Crystal	System	Theory	Remark	Result
a-TiO2	one N2 molecule	transition-state theory on PBE0-D3(BJ) on r2SCAN+rVV10 geometries	not checked against measurements; a learned potential made the glass; uncertain by an order of magnitude or more; a real film may be far more permeable; in some cells the gas only turns or shifts at the saddle, or the barrier is only a lower bound for its path, or a lower path may be missing, or one of the path's saddles is unconfirmed, so the barrier may be too low	log10 permeability in mol/(m s Pa) at 25 °C (dilute-gas limit, median of 5 cells) -84.4; log10 permeability in mol/(m s Pa) at 200 °C (dilute-gas limit, median of 5 cells) -59.0; log10 permeability in mol/(m s Pa) at 400 °C (dilute-gas limit, median of 5 cells) -46.1
a-GeO2	one He atom	transition-state theory on r2SCAN on r2SCAN+rVV10 geometries	not checked against measurements; a learned potential made the glass; uncertain by an order of magnitude or more; a real film may be far more permeable	log10 permeability in mol/(m s Pa) at 25 °C (dilute-gas limit, median of 5 cells) -17.1; log10 permeability in mol/(m s Pa) at 200 °C (dilute-gas limit, median of 5 cells) -15.6; log10 permeability in mol/(m s Pa) at 400 °C (dilute-gas limit, median of 5 cells) -14.8
a-CaMgSi2O6	one Ar atom, at one cell's bottleneck, in a ring of 1 Ca, 2 Mg, 3 Si and 6 O atoms, centred 1.53 Å from the nearest atom of the undisturbed glass, closest contact Ar to O 2.50 Å	transition-state theory on r2SCAN+rVV10	not checked against measurements; a learned potential made the glass; bonds of the glass change; uncertain by an order of magnitude or more; a real film may be far more permeable	log10 permeability coefficient (mol m⁻¹ s⁻¹ Pa⁻¹) for that cell at 25 °C, dilute gas -71.9; log10 permeability coefficient (mol m⁻¹ s⁻¹ Pa⁻¹) for that cell at 200 °C, dilute gas -50.6; log10 permeability coefficient (mol m⁻¹ s⁻¹ Pa⁻¹) for that cell at 400 °C, dilute gas -39.8; log10 permeability coefficient (mol m⁻¹ s⁻¹ Pa⁻¹) for that cell at 900 °C, dilute gas -28.9
a-Al2SiO5	one Kr atom, at one cell's bottleneck, in a ring of 5 Al, 1 Si and 6 O atoms, centred 1.09 Å from the nearest atom of the undisturbed glass, closest contact Kr to Al 2.42 Å	transition-state theory on r2SCAN+rVV10	not checked against measurements; a learned potential made the glass; bonds of the glass change; uncertain by an order of magnitude or more; a real film may be far more permeable	log10 permeability coefficient (mol m⁻¹ s⁻¹ Pa⁻¹) for that cell at 25 °C, dilute gas -104.8; log10 permeability coefficient (mol m⁻¹ s⁻¹ Pa⁻¹) for that cell at 200 °C, dilute gas -71.5; log10 permeability coefficient (mol m⁻¹ s⁻¹ Pa⁻¹) for that cell at 400 °C, dilute gas -54.6; log10 permeability coefficient (mol m⁻¹ s⁻¹ Pa⁻¹) for that cell at 900 °C, dilute gas -37.5
amorphous SiCN:H dielectric whose H atomic fraction is 21% (represented by Si46N32C26H28)	one H2O molecule, at one cell's bottleneck, in a ring of 8 Si, 4 C and 4 N atoms, centred 1.68 Å from the nearest atom of the undisturbed glass, closest contact H to N 1.52 Å	transition-state theory on r2SCAN+rVV10	not checked against measurements; the glass is a bond-switching model; may hold only below about 10^1 Pa; for the intact gas, which may also react with the glass; uncertain by an order of magnitude or more; a real film may be far more permeable	log10 permeability coefficient (mol m⁻¹ s⁻¹ Pa⁻¹) for that cell at 25 °C, dilute gas -27.1
amorphous TiSi2O6	one Xe atom	transition-state theory on rev-vdW-DF2 on r2SCAN+rVV10 geometries	not checked against measurements; a learned potential made the glass; uncertain by an order of magnitude or more; a real film may be far more permeable	log10 permeability in mol/(m s Pa) at 25 °C (dilute-gas limit, median of 5 cells) -60.6; log10 permeability in mol/(m s Pa) at 200 °C (dilute-gas limit, median of 5 cells) -43.6; log10 permeability in mol/(m s Pa) at 400 °C (dilute-gas limit, median of 5 cells) -34.9; log10 permeability in mol/(m s Pa) at 900 °C (dilute-gas limit, median of 5 cells) -26.2
amorphous SiO_x (x = 1.5) in a supercell of composition Si44O66	one NH3 molecule, at one cell's bottleneck, in a ring of 9 Si and 6 O atoms, centred 1.85 Å from the nearest atom of the undisturbed glass, closest contact H to O 1.90 Å	transition-state theory on r2SCAN+rVV10	not checked against measurements; the glass is a bond-switching model; may hold only below about 10^3 Pa; for the intact gas, which may also react with the glass; uncertain by an order of magnitude or more; a real film may be far more permeable	log10 permeability coefficient (mol m⁻¹ s⁻¹ Pa⁻¹) for that cell at 25 °C, dilute gas -30.3
a-Y2Si2O7	one Ar atom, at one cell's bottleneck, in a ring of 3 Y, 3 Si and 6 O atoms, centred 1.81 Å from the nearest atom of the undisturbed glass, closest contact Ar to O 2.54 Å	transition-state theory on r2SCAN+rVV10	not checked against measurements; a learned potential made the glass; bonds of the glass change; uncertain by an order of magnitude or more; a real film may be far more permeable	log10 permeability coefficient (mol m⁻¹ s⁻¹ Pa⁻¹) for that cell at 25 °C, dilute gas -82.3; log10 permeability coefficient (mol m⁻¹ s⁻¹ Pa⁻¹) for that cell at 200 °C, dilute gas -57.2; log10 permeability coefficient (mol m⁻¹ s⁻¹ Pa⁻¹) for that cell at 400 °C, dilute gas -44.4; log10 permeability coefficient (mol m⁻¹ s⁻¹ Pa⁻¹) for that cell at 900 °C, dilute gas -31.6
amorphous ZrSiO4	one Ar atom, at one cell's bottleneck, in a ring of 5 Zr, 4 Si and 9 O atoms, centred 1.83 Å from the nearest atom of the undisturbed glass, closest contact Ar to O 2.57 Å	transition-state theory on r2SCAN+rVV10	not checked against measurements; a learned potential made the glass; bonds of the glass change; uncertain by an order of magnitude or more; a real film may be far more permeable	log10 permeability coefficient (mol m⁻¹ s⁻¹ Pa⁻¹) for that cell at 25 °C, dilute gas -42.5; log10 permeability coefficient (mol m⁻¹ s⁻¹ Pa⁻¹) for that cell at 200 °C, dilute gas -32.0; log10 permeability coefficient (mol m⁻¹ s⁻¹ Pa⁻¹) for that cell at 400 °C, dilute gas -26.6; log10 permeability coefficient (mol m⁻¹ s⁻¹ Pa⁻¹) for that cell at 900 °C, dilute gas -21.2
borosilicate glass with four B to 15 Si (modelled as Si30B8O72)	one H2O molecule, at one cell's bottleneck, in a ring of 8 Si, 2 B and 10 O atoms, centred 2.21 Å from the nearest atom of the undisturbed glass, closest contact H to O 1.86 Å	transition-state theory on r2SCAN+rVV10	not checked against measurements; the glass is a bond-switching model; a lower path may be missing; uncertain by an order of magnitude or more; a real film may be far more permeable	log10 permeability coefficient (mol m⁻¹ s⁻¹ Pa⁻¹) for that cell at 200 °C, dilute gas -20.7; log10 permeability coefficient (mol m⁻¹ s⁻¹ Pa⁻¹) for that cell at 400 °C, dilute gas -19.1; log10 permeability coefficient (mol m⁻¹ s⁻¹ Pa⁻¹) for that cell at 900 °C, dilute gas -17.2
a-La2Si2O7	one H2O molecule, at one cell's bottleneck, in a ring of 2 La, 4 Si and 6 O atoms, centred 1.7 Å from the nearest atom of the undisturbed glass, closest contact H to O 1.52 Å	transition-state theory on r2SCAN+rVV10	not checked against measurements; a learned potential made the glass; for the intact gas, which may also react with the glass; a lower path may be missing; uncertain by an order of magnitude or more; a real film may be far more permeable	log10 permeability coefficient (mol m⁻¹ s⁻¹ Pa⁻¹) for that cell at 200 °C, dilute gas -26.6; log10 permeability coefficient (mol m⁻¹ s⁻¹ Pa⁻¹) for that cell at 400 °C, dilute gas -23.5; log10 permeability coefficient (mol m⁻¹ s⁻¹ Pa⁻¹) for that cell at 900 °C, dilute gas -20.2
a-GeSe	one N2 molecule	transition-state theory on PBE0-D3(BJ) on r2SCAN+rVV10 geometries	not checked against measurements; a learned potential made the glass; uncertain by an order of magnitude or more; a real film may be far more permeable; in some cells a lower path may be missing, or the top is approximate, as no saddle converged, or the barrier is only a lower bound for its path	log10 permeability in mol/(m s Pa) at 25 °C (dilute-gas limit, median of 5 cells) -39.8; log10 permeability in mol/(m s Pa) at 200 °C (dilute-gas limit, median of 5 cells) -30.7; log10 permeability in mol/(m s Pa) at 400 °C (dilute-gas limit, median of 5 cells) -26.0
amorphous MgSiO3	one H2O molecule	transition-state theory on rev-vdW-DF2 on r2SCAN+rVV10 geometries	not checked against measurements; a learned potential made the glass; may hold only below about 10^-10 Pa; for the intact gas, which may also react with the glass; uncertain by an order of magnitude or more; a real film may be far more permeable; in some cells a lower path may be missing, or one of the path's saddles is unconfirmed, so the barrier may be too low, or the gas reacts beyond the saddle, or the top is approximate, as no saddle converged	log10 permeability in mol/(m s Pa) at 25 °C (dilute-gas limit, median of 5 cells) -41.4
a-Zr2Al2O7	one triplet O2 molecule	transition-state theory on r2SCAN+rVV10	not checked against measurements; a learned potential made the glass; the search can miss sites where the gas takes an electron or reacts; for the intact gas, which may also react with the glass; may be too low, as a cell with no path isn't counted; uncertain by an order of magnitude or more; a real film may be far more permeable; in some cells the gas is partly an ion, which semilocal DFT favours, or some of the gas's spin passes to the glass, or a lower path may be missing	log10 permeability in mol/(m s Pa) at 25 °C (dilute-gas limit, median of 3 cells) -89.9; log10 permeability in mol/(m s Pa) at 200 °C (dilute-gas limit, median of 3 cells) -62.4; log10 permeability in mol/(m s Pa) at 400 °C (dilute-gas limit, median of 3 cells) -48.5
a-In2O3	one He atom, at one cell's bottleneck, in a ring of 3 In and 3 O atoms, centred 1.82 Å from the nearest atom of the undisturbed glass, closest contact He to O 2.03 Å	transition-state theory on r2SCAN+rVV10	not checked against measurements; a learned potential made the glass; uncertain by an order of magnitude or more; a real film may be far more permeable	log10 permeability coefficient (mol m⁻¹ s⁻¹ Pa⁻¹) for that cell at 25 °C, dilute gas -44.9; log10 permeability coefficient (mol m⁻¹ s⁻¹ Pa⁻¹) for that cell at 200 °C, dilute gas -33.3; log10 permeability coefficient (mol m⁻¹ s⁻¹ Pa⁻¹) for that cell at 400 °C, dilute gas -27.5
a-Y2O3	one Ar atom	transition-state theory on rev-vdW-DF2 on r2SCAN+rVV10 geometries	not checked against measurements; a learned potential made the glass; uncertain by an order of magnitude or more; a real film may be far more permeable; in some cells a lower path may be missing, or the gas only turns or shifts at the saddle, or the barrier is only a lower bound for its path, or one of the path's saddles is unconfirmed, so the barrier may be too low, or what the saddle joins is unconfirmed, or the top is approximate, as no saddle converged	log10 permeability in mol/(m s Pa) at 25 °C (dilute-gas limit, median of 5 cells) -80.5; log10 permeability in mol/(m s Pa) at 200 °C (dilute-gas limit, median of 5 cells) -56.0; log10 permeability in mol/(m s Pa) at 400 °C (dilute-gas limit, median of 5 cells) -43.6
amorphous Ta2O5	one Ne atom	transition-state theory on r2SCAN on r2SCAN+rVV10 geometries	not checked against measurements; a learned potential made the glass; uncertain by an order of magnitude or more; a real film may be far more permeable; in some cells the top is approximate, as no saddle converged, or the barrier is only a lower bound for its path	log10 permeability in mol/(m s Pa) at 25 °C (dilute-gas limit, median of 5 cells) -39.4; log10 permeability in mol/(m s Pa) at 200 °C (dilute-gas limit, median of 5 cells) -30.0; log10 permeability in mol/(m s Pa) at 400 °C (dilute-gas limit, median of 5 cells) -25.3
a-Nb2O5	one H2O molecule, at the bottleneck of one simulation cell, centered 1.93 Å from the nearest atom of the unperturbed glass, shortest guest–host contact H···O 1.69 Å	transition-state theory on r2SCAN+rVV10	not checked against measurements; a learned potential made the glass; may hold only below about 10^-8 Pa; for the intact gas, which may also react with the glass; uncertain by an order of magnitude or more; a real film may be far more permeable	log10 permeability coefficient (mol m⁻¹ s⁻¹ Pa⁻¹) for that cell at 25 °C, dilute gas -18.5
a-HfAl2O5	one Kr atom	transition-state theory on rev-vdW-DF2 on r2SCAN+rVV10 geometries	not checked against measurements; a learned potential made the glass; uncertain by an order of magnitude or more; a real film may be far more permeable; in some cells one of the path's saddles is unconfirmed, so the barrier may be too low, or a lower path may be missing	log10 permeability in mol/(m s Pa) at 25 °C (dilute-gas limit, median of 5 cells) -125.1; log10 permeability in mol/(m s Pa) at 200 °C (dilute-gas limit, median of 5 cells) -84.3; log10 permeability in mol/(m s Pa) at 400 °C (dilute-gas limit, median of 5 cells) -63.6
amorphous Na2Si2O5	one Ar atom	transition-state theory on r2SCAN+rVV10	not checked against measurements; a learned potential made the glass; uncertain by an order of magnitude or more; a real film may be far more permeable	log10 permeability in mol/(m s Pa) at 25 °C (dilute-gas limit, median of 5 cells) -42.1; log10 permeability in mol/(m s Pa) at 200 °C (dilute-gas limit, median of 5 cells) -31.7; log10 permeability in mol/(m s Pa) at 400 °C (dilute-gas limit, median of 5 cells) -26.4
amorphous SiO_x (x = 1.75) in a supercell of composition Si40O70	one HF molecule, at one cell's bottleneck, in a ring of 8 Si and 7 O atoms, centred 2.09 Å from the nearest atom of the undisturbed glass, closest contact H to O 1.57 Å	transition-state theory on r2SCAN+rVV10	not checked against measurements; the glass is a bond-switching model; one of the path's saddles is unconfirmed, so the barrier may be too low; uncertain by an order of magnitude or more; a real film may be far more permeable	log10 permeability coefficient (mol m⁻¹ s⁻¹ Pa⁻¹) for that cell at 200 °C, dilute gas -17.5; log10 permeability coefficient (mol m⁻¹ s⁻¹ Pa⁻¹) for that cell at 400 °C, dilute gas -16.8; log10 permeability coefficient (mol m⁻¹ s⁻¹ Pa⁻¹) for that cell at 900 °C, dilute gas -16.0